Simulation summary

| Formula | Symmetry | Method | Result |
|---|---|---|---|
| Y$_3$Rh$_2$In | P4/mmm | DFT (r2SCAN) | nearest-neighbour bond length d(Y–Rh) 2.94 angstrom; nearest-neighbour bond length d(Y–In) 3.31 angstrom |
| C15H16F3NO4 | P-1 | r²SCAN+rVV10 | nearest-neighbour bond length d(H–N) 1.02 angstrom; nearest-neighbour bond length d(C–H) 1.08 angstrom; nearest-neighbour bond length d(C–O) 1.22 angstrom; nearest-neighbour bond length d(C–F) 1.34 angstrom; nearest-neighbour C–C distance 1.38 angstrom |
| NH$_4$CmP$_4$O$_{12}$ | C2/c | DFT (r2SCAN) | nearest-neighbour bond length d(N–H) 1.03 angstrom; nearest-neighbour bond length d(P–O) 1.48 angstrom; closest curium–oxygen separation 2.41 angstrom |
| Ca$_5$Pd$_6$P$_6$ | Pmma | DFT (r2SCAN) | nearest-neighbour P–P distance 2.21 angstrom; nearest-neighbour bond length d(Pd–P) 2.32 angstrom; nearest-neighbour bond length d(Ca–Pd) 3.05 angstrom; nearest-neighbour bond length d(Ca–P) 3.08 angstrom |
| Zn$_3$Ga$_3$Al$_2$ | P-1 | DFT (r2SCAN) | nearest-neighbour bond length d(Zn–Ga) 2.56 angstrom; nearest-neighbour bond length d(Zn–Al) 2.72 angstrom |
| La6IrPd2 | P21/c | DFT (r2SCAN) | nearest-neighbour bond length d(La–Ir) 2.79 angstrom; nearest-neighbour bond length d(La–Pd) 2.97 angstrom |
| CaYTe$_2$ | R-3m | r²SCAN+rVV10 | nearest-neighbour bond length d(Y–Te) 3.09 angstrom; nearest-neighbour bond length d(Ca–Te) 3.13 angstrom |
| YTiNi | P4/nmm | DFT (r2SCAN) | nearest-neighbour bond length d(Ti–Ni) 2.45 angstrom; nearest-neighbour bond length d(Y–Ni) 2.76 angstrom |
| BiMnFeAmO$_6$ | P2$_1$ | r²SCAN+U | nearest-neighbour bond length d(Mn–O) 1.90 angstrom; nearest-neighbour bond length d(Fe–O) 2.01 angstrom; nearest-neighbour bond length d(Bi–O) 2.28 angstrom; nearest-neighbour bond length d(Am–O) 2.33 angstrom |
| Hf$_2$Pt$_9$Ag | P4/mmm | DFT (r2SCAN) | nearest-neighbour bond length d(Hf–Pt) 2.76 angstrom; nearest-neighbour Pt–Pt distance 2.81 angstrom; nearest-neighbour bond length d(Pt–Ag) 2.82 angstrom |
| La$_8$CoRh$_5$ | I-4 | DFT (r2SCAN) | nearest-neighbour bond length d(La–Co) 2.76 angstrom; nearest-neighbour bond length d(La–Rh) 2.82 angstrom |
| Ni8Rh | I4/mmm | DFT (r2SCAN) | nearest-neighbour Ni–Ni distance 2.45 angstrom; nearest-neighbour bond length d(Ni–Rh) 2.51 angstrom |
| Sr$_2$GaSn | Amm2 | DFT (r2SCAN) | nearest-neighbour bond length d(Ga–Sn) 2.81 angstrom; nearest-neighbour bond length d(Sr–Ga) 3.41 angstrom; nearest-neighbour bond length d(Sr–Sn) 3.42 angstrom |
| Ba$_2$ZnSb$_2$ | Cmc2$_1$ | r²SCAN+rVV10 | nearest-neighbour bond length d(Zn–Sb) 2.79 angstrom; nearest-neighbour bond length d(Ba–Sb) 3.36 angstrom |
| Y2IrPd | P4/mmm | DFT (r2SCAN) | nearest-neighbour bond length d(Y–Ir) 2.99 angstrom; nearest-neighbour bond length d(Y–Pd) 2.99 angstrom |
| Sr2PtGa2 | C2/m | DFT (r2SCAN) | nearest-neighbour bond length d(Pt–Ga) 2.52 angstrom; nearest-neighbour bond length d(Sr–Pt) 3.15 angstrom |
| KOH | Cmc21 | DFT (r2SCAN) | nearest-neighbour bond length d(O–H) 0.97 angstrom; nearest-neighbour bond length d(K–O) 2.67 angstrom |
| La$_3$Ru$_2$Cu | P4/mmm | DFT (r2SCAN) | nearest-neighbour bond length d(La–Ru) 3.01 angstrom; nearest-neighbour bond length d(La–Cu) 3.19 angstrom |
| Sr3Ni3Ga4 | R3m | DFT (r2SCAN) | nearest-neighbour bond length d(Ni–Ga) 2.35 angstrom; nearest-neighbour bond length d(Sr–Ni) 3.06 angstrom |
| C$_{26}$H$_{20}$Mn$_2$N$_4$O$_{12}$P$_2$ | P-1 | r²SCAN+rVV10 | nearest-neighbour bond length d(Mn–O) 2.12 angstrom |
| C5H7Cl2NO2 | P21/c | r²SCAN+rVV10 | nearest-neighbour bond length d(H–O) 0.98 angstrom; nearest-neighbour bond length d(H–N) 1.05 angstrom; nearest-neighbour bond length d(C–H) 1.08 angstrom; nearest-neighbour bond length d(C–O) 1.30 angstrom; nearest-neighbour bond length d(C–N) 1.35 angstrom; nearest-neighbour bond length d(C–Cl) 1.71 angstrom |
| Rh$_2$NiSb | P4/mmm | DFT (r2SCAN) | nearest-neighbour bond length d(Rh–Ni) 2.71 angstrom; nearest-neighbour bond length d(Rh–Sb) 2.71 angstrom |
| Ni$_7$(PO$_4$)$_6$ | P-1 | r²SCAN+U | nearest-neighbour bond length d(P–O) 1.50 angstrom; nearest-neighbour bond length d(Ni–O) 1.92 angstrom |
| Ti$_4$MoAu$_3$ | P4/mmm | DFT (r2SCAN) | nearest-neighbour bond length d(Ti–Mo) 2.69 angstrom; nearest-neighbour bond length d(Ti–Au) 2.81 angstrom |